Q: What does HISS give for an N-site dangling bond with two Si back-bonds occupied by S instead of N, near the Si3N4/Si(001) interface (4.1 Å into the a-Si3N4 from interface 2) (remark: one site in one model; shallow levels aren't counted)?
A: The charge state stable for all Fermi levels in the Si band gap is 0.00 e.